First-principles data

According to r²SCAN, the Ta8Ir (11-20) surface [R-3] has a surface energy γ of 3.0 J/m².
According to r2SCAN+U, the (10-14) surface of NiSn(BO3)2 [R-3] has a surface energy γ of 1.1 J/m².
At the r²SCAN level, the Cu5Al6 (123) surface [Immm] shows a surface energy γ of 1.0 J/m².
According to r²SCAN, the Sr2Ca(PO4)2 (0001) surface [R-3m] has a surface energy γ of 0.6 J/m².
At the r2SCAN+rVV10 level, the B6P (02-21) surface [R-3m] (remark: may be polar) shows a surface energy γ of 3.2 J/m².
According to r²SCAN, the WRu5 (11-21) surface [P-62m] has a surface energy γ of 3.1 J/m².
At the r²SCAN level, the (310) surface of Sr23Hf4OsO32 [Cmmm] (remark: may be polar) shows a surface energy γ of 1.0 J/m².
At the r²SCAN level, the YGe64 (110) surface [P-43m] shows a surface energy γ of 0.9 J/m².
At the r²SCAN level, the La7MnTa8O8N16 (20-1) surface [P1] shows a surface energy γ of 1.5 J/m².
According to r2SCAN+rVV10, the ZnSnBi2 (211) surface [I-42d] has a surface energy γ of 0.5 J/m².
According to r²SCAN, the (01-12) surface of Fe7Co2 [P-3m1] has a surface energy γ of 2.7 J/m².
At the r2SCAN+rVV10 level, the Zr5Pb3 (0001) surface [P63/mcm] shows a surface energy γ of 1.6 J/m².